First-principles data

formula & symmetry & system & functional & Seebeck coefficient at 300 K and an electron concentration of 10²⁰ cm⁻³ with a scattering rate proportional to the density of states [μV/K] & p-type Seebeck coefficient S (10²⁰ cm⁻³, 300 K, DOS-proportional scattering) [μV/K] \\
\hline
SrLiSb & Pnma, orthorhombic & temperature: 300, doping: 20 & scattering in proportion to the density of states in r2SCAN with spin-orbit coupling & -34 & 29 \\
sulvanite VCu3S4 & P-43m, cubic & temperature: 300, doping: 20 & scattering in proportion to the density of states in r2SCAN & -220 & 156 \\
AlKSb4 & Pnma, orthorhombic & temperature: 300, doping: 20 & scattering in proportion to the density of states in r2SCAN with spin-orbit coupling & 25 & 14 \\
HfGeTe3 & Pnma, orthorhombic & temperature: 300, doping: 20 & scattering in proportion to the density of states in r2SCAN with spin-orbit coupling & -111 & 67 \\